First-principles data

TS1 for NH₃-assisted Si–N hydrolysis of Si(OH)₂F-NHSiH₃ (Si3N4 cluster model) in water, 3 further explicit waters, etchant at 1 mol/L, associative path; at this point: Si-O forms and H transfer | ωB97M-V/SMD//B3LYP-D4 | WBI(Si–N_leaving) 0.75 | IAO charge on the central Si atom 1.90 e | IAO charge q(N) of the leaving atom -1.19 e | Wiberg bond order of the Si–O bond being formed 0.19